First-principles data

At the HSE06 level, LiPa3O8 (space group C2) shows a magnetic moment of 0.0 μ_B/atom.
At the r²SCAN level, Sc15In32AlO72 (space group P3) shows a cell volume per atom of 12 A^3/atom.
According to r²SCAN, Zr₂TiN₃ (space group P-3m1, No. 164) has a formation energy from the elements of -1.9 eV per atom.
According to HSE06, Mg₂CdO₃ (space group P-3m1, No. 164) has an electron Fermi-surface complexity factor calculated with the HSE06 hybrid functional of 1, a HSE06 conduction-band effective mass in the light-mass direction of 0.31 m₀, a maximum eigenvalue of the electron effective mass tensor at the HSE06 level of 0.35 m₀, an assured n-type complexity factor calculated with the HSE06 hybrid functional of 1, an assured HSE06 electron DOS effective mass of 0.33 m₀ and a smallest HSE06 direct gap between the first and second conduction bands near the band edge (up to 5 eV) of 3.86 eV.
According to HSE06, NaTiO(AsO4) (space group P21/c) has a calculated Eg^dir of 4.79 eV and a calculated Eg (with SOC) of 4.76 eV.
According to r2SCAN+U, LiMo₂O₄ (space group Imma, No. 74) has a max. atomic moment of 1.68 μ_B, a magnetic polarization J of 0.00 T and a FM stabilisation energy against the most favourable competing order of -104 meV per magnetic atom.
According to r2SCAN+rVV10, Pb₃₁CoSe₃₂ (space group P4/mmm, No. 123) has a formation energy from the elements of -0.6 eV per atom.
At the r2SCAN+rVV10 level, BeSiAsP (101) (space group I2₁2₁2₁, No. 24) shows a surface energy of 1.3 J m⁻².
According to r²SCAN, Ti4N3 (space group R-3m) has a formation energy from the elements of -1.7 eV per atom.
At the r²SCAN level, a neutral Cu vacancy in Cu2HgSiSe3S (space group Cm) shows a change in total cell magnetization due to one vacancy of 0.00 μ_B.
At the r2SCAN+rVV10 level, HfTa₂Se₆ (space group C2/m, No. 12) shows a crystal density of 8.12 g/cm³, an energy relative to competing phases of 41 meV atom⁻¹, a cohesive energy Ec of 5.50 eV per atom and a density of states at the Fermi energy of 0.51 per eV per atom.
At the r²SCAN level, Cᵢ in Ti₇SiN₈ (space group Fm-3m, No. 225) (remark: with the framework broken) shows a binding energy for single-C insertion of -3.20 eV.